DFT results

At the LAK on r2SCAN geometries level, a Zn atom (bonded to 3 O; to 4 O without the defect; 3.74 Å from the defect) at an O vacancy holding one H (charge +1; as H on metal; the missing O was bonded to 2 In, 1 Ga and 1 Zn; nearest metals Ga at 1.8 Å, Zn at 2.0 Å, In at 2.5 Å, In at 3.1 Å and In at 3.7 Å) in amorphous InGaZnO4 of low density (5.24 g/cm³) (remark: such values missed their lab check; a learned potential made the glass) shows a quadrupole coupling C_Q of ⁶⁷Zn of 55.0 MHz.